Simulation summary

formula; space group; system; theory; remark; result
Ni3SiW2 Laves phase; -; uniaxial [0001] strain of -1.5%; PBE; -; "unit-cell edge length a 4.771 Å; cell parameter along the c axis 7.432 Å; calculated density 12.96 g/cm3; ⟨dNN⟩ 2.450 Å; smallest first-neighbour distance of silicon 2.326 Å; longest Si bond length in the first coordination shell 2.326 Å"
TiTaRu2; P4/mmm; -; r2SCAN; -; "density of states within about 0.2 eV of the Fermi energy 0.710 states/eV per atom; Fermi velocity averaged over the Fermi surface 3.595 10⁵ m/s"
FeGdPt; No. 74; +1.2% (001) biaxial strain; PBE; -; volume per atom 18 A^3/atom
HfVO4; Pc; -; HSEsol; -; net magnetic moment μ 0.2 μB per atom
C2MoNb; No. 25; +0.5% (001) biaxial strain; PBEsol; -; volume per atom 11 A^3/atom
GaInNSb; No. 160; +2% (0001) biaxial strain; MACE-MPA-0 (machine-learned potential); -; volume per atom 23 A^3/atom
NbSi4Ti3; No. 47; -; SCAN; -; density of states within about 0.2 eV of the Fermi energy 0.575 states/eV per atom
Sc2CoRuO6; C2/m; -; PBE; -; formation energy from the elements -2.1 eV atom⁻¹
Ge4Ni3Pt; No. 6; -0.5% (100) biaxial strain; PBE; -; "density of states within about 0.2 eV of the Fermi energy 0.348 states/eV per atom; energy relative to the unstrained structure 0.357 meV atom⁻¹; average in-plane stress (σxx + σyy)/2 (tensile > 0) -0.875 GPa"
O4SiSn; No. 22; -2% (001) biaxial strain; MACE-MPA-0 (machine-learned potential); -; "energy relative to the unstrained structure 3.042 meV atom⁻¹; average in-plane stress (σxx + σyy)/2 (tensile > 0) -1.370 GPa"
AsCuIrSb; No. 156; -; r2SCAN; -; "density of states within about 0.2 eV of the Fermi energy 0.626 states/eV per atom; Fermi velocity averaged over the Fermi surface 5.339 10⁵ m/s"
HfO8Sn3; No. 10; -; PBEsol; -; computed lowest direct band-gap energy E_dir 1.558 eV
Ag2O3; No. 43; -; PBE; -; hole eff. mass (directional harmonic avg.) 3.374 m_e
C5N8Si; No. 82; -; PET-OMat-S (machine-learned potential); -; B0 174 GPa
MgSn5O6; P4mm; on the lattice of CdSn5O6; rev-vdW-DF2; -; computed E_gap 0.8 eV
SSe2TeZn4; No. 8; -; PET-OMAD-S (machine-learned potential); without LO-TO splitting; highest optical phonon frequency at Γ 299 1/cm